Simulation summary

r²SCAN+rVV10 gives La4SnSiTe2 [P2/m] a shortest La–Si bond length of 3.11 Å, a shortest La–Sn bond length of 3.19 Å and a shortest La–Te bond length of 3.27 Å.